Computed values

* CdGeP2 (#33): DFT-r2SCAN formation energy per atom -0.17 eV per atom [experimental value: CdGeP2 (I-42d): formation enthalpy = -97.2 kJ/mol]
* CuAu-I ordered InGaAs2 (#115), temperature: 300: DFT-HSE06 highest principal lattice thermal conductivity at 300 K from the Peierls–Boltzmann equation with the HSE06 hybrid functional 22.62 W m⁻¹ K⁻¹, orientation-averaged phonon thermal conductivity at 300 K excluding phonon-isotope scattering (BTE with the HSE06 hybrid functional) 21.64 W m⁻¹ K⁻¹, fraction of the scattering of heat-carrying phonons arising from four-phonon (4ph) processes in an HSE06 Boltzmann transport calculation at 300 K 11.0 %, HSE06 BTE mean free path Λ50 at 50% thermal conductivity accumulation at 300 K 225.0 nm, a-axis lattice thermal conductivity at 300 K (BTE, HSE06) 22.62 W m⁻¹ K⁻¹, lattice thermal conductivity along the b axis at 300 K from the Boltzmann transport equation with HSE06 22.62 W m⁻¹ K⁻¹ [experimental value: In0.5Ga0.5As (alloy, F-43m): thermal conductivity = 0.05 W/(cm K) (polycrystal, lattice part, minimum of the alloy series)]
* LiCuTe (F-43m): DFT-r2SCAN compression modulus 58 GPa
* CdGeN2 (#122): DFT-r2SCAN mean refractive index change per unit pressure -8.10 10⁻³ per GPa, highest photoelastic stress coefficient 7.29 per TPa, maximum M2 (longitudinal acoustic mode) 9.47 10⁻¹⁵ s³/kg, largest Brillouin scattering figure of merit n⁷p²/ρv 463.8 10⁻⁹ m² s/kg
* Mg7Ge2Bi2 (#115): DFT-HSE06 average volume per atom 25.8 A^3/atom
* GaSi2PO2N4 (#4): Boltzmann equation in r2SCAN fractional contribution of intermode tunnelling to κph at T = 300 K from the phonon Boltzmann equation in r2SCAN 0.44 %, max-to-min anisotropy ratio of the phonon thermal conductivity at 300 K from r²SCAN BTE calculations 1.79, lattice thermal conductivity along the least conductive direction at 300 K (r2SCAN) 24.4 W m⁻¹ K⁻¹, mean relative phonon linewidth at 300 K (BTE, r2SCAN) 0.55 %, BTE-calculated mean phonon thermal conductivity κph at 300 K using the r²SCAN functional 35.77 W m⁻¹ K⁻¹
* Tl2CuCdScTe4 (#160), temperature: 300: Boltzmann equation in r2SCAN BTE-calculated mean phonon thermal conductivity κph at 300 K using the r²SCAN functional 0.66 W m⁻¹ K⁻¹, smallest eigenvalue of the κL tensor at 300 K (r2SCAN-BTE) 0.27 W m⁻¹ K⁻¹, max-to-min anisotropy ratio of the phonon thermal conductivity at 300 K from r²SCAN BTE calculations 3.21, mean relative phonon linewidth at 300 K (BTE, r2SCAN) 4.97 %, fractional contribution of intermode tunnelling to κph at T = 300 K from the phonon Boltzmann equation in r2SCAN 17.75 %
* TlCuCd2Sb2Se2S4 (#121): DFT-r2SCAN average volume per atom 26.3 A^3/atom
* Ge2As2S7 (#33): DFT-r2SCAN net spin moment 0.00 μ_B/atom
* Rb3Au3Zn4 (#164), (01-13) facet: DFT-r2SCAN E_vac − EF 2.97 eV
* BiInS2 (#166), (10-17) facet: r2SCAN+rVV10 surface energy σ 0.35 J/m²
* BeSnP2 (I-42d), temperature: 300, grain: 20, mass of: Be, mass: 118.7: Boltzmann equation in PET-MAD, on a structure that the potential relaxed and DFT didn't, with Be's mass set to 118.7 average lattice thermal conductivity at 300 K from the Boltzmann transport equation (machine-learned potential, mass of one element changed) 45.93 W m⁻¹ K⁻¹, maximum directional κ_lat at T = 300 K from the phonon BTE with an ML potential and an artificial mass for one element 46.05 W m⁻¹ K⁻¹, smallest eigenvalue of κ_lat (MLIP, phonon BTE, T = 300 K, one element's mass altered) 45.88 W m⁻¹ K⁻¹, ratio of κph along the most conductive direction to that along the least conductive at 300 K with one element assigned a different mass (Boltzmann transport, ML force field) 1.00, average κL at 300 K without isotope scattering (MLIP, BTE, one element's mass altered) 52.58 W m⁻¹ K⁻¹, mean relative phonon linewidth at 300 K (BTE, machine-learning potential, one element's mass changed) 0.28 %
* Zn7Al2(Br2)2(OH)14Cl2F4 (#2): r2SCAN+rVV10 G-modulus 12 GPa, modulus of elasticity 34 GPa
* CrVO4-type VPO4 (Cmcm): DFT-r2SCAN net spin moment 0.00 μ_B/atom
* Be2Si3CN4 (Cmc21): r2SCAN with the gap of HSE06, with independent particles largest principal refractive index in the long-wavelength limit 2.16, E0 (Wemple-DiDomenico model) 10.3 eV
* BeS2 (Pa-3): DFT-r2SCAN compression modulus 93 GPa
* TiNbS4 (#164): r2SCAN+rVV10 compression modulus 46 GPa
* Cu2Ti2O5 (#12): DFT-HSE06 highest Γ-point phonon frequency without LO–TO splitting (HSE06) 818 cm-1, HSE06 IIR of the most intense line 2829 km/mol per formula unit, volume-normalised total infrared band strength at the HSE06 level 117.07 km/mol per Å³, HSE06 intensity of the strongest IR band as a share of the total IR intensity 23 %, wavenumber of the most intense infrared band calculated with HSE06 218 cm-1
* Ba3ZrOH8 (#111): a learned potential, on a structure that the potential relaxed and DFT didn't MLIP-relaxed volume (no DFT relaxation) 14.93 A^3/atom, MLFF formation energy E_form of the MLFF-optimised structure without DFT re-optimisation -0.819 eV per atom, MLP-predicted formation energy with respect to competing phases for a structure relaxed by the MLP only, without DFT 159 meV per atom
* Hg2ZnTe3 (#36): r2SCAN with the gap of HSE06, with independent particles optical constant k of the film at 248 nm 1.44, optical constant n of the film at a wavelength of 248 nm 2.08
* Cu2CdO4 (I41/a): DFT-r2SCAN mass density 6.75 g/cc, energy relative to the most stable decomposition products -65 meV per atom, crystal binding energy relative to isolated atoms 3.76 eV per atom
* BiScTeO6 (#163): DFT-r2SCAN r2SCAN-BTE phonon thermal conductivity at 300 K, maximised over all directions 3.60 W m⁻¹ K⁻¹
* Mg3Cd5Se16 (#1): r2SCAN+rVV10 compression modulus 59 GPa
* Ag2AlBO4 (#82): B3LYP, of the electrons alone, at long wavelengths birefringence Δn 0.018, real part of the refractive index 1.955